crystal  space group  method  result
Ba2SiTe4  P21/m, #11  HSE06 hybrid DFT  computed smallest direct gap 1.83 eV; computed band gap with SOC 1.60 eV
AgMg2GaTe4  I-42m, #121  HSE06 hybrid DFT  computed smallest direct gap 2.13 eV; computed band gap with SOC 1.89 eV
Ti3Sn7O20  Cmmm, #65  HSE06 hybrid DFT  computed smallest direct gap 3.32 eV; decomposition energy (negative if stable) 28 meV atom⁻¹
Bi12GeO20  I23  HSE06 hybrid DFT  computed smallest direct gap 3.97 eV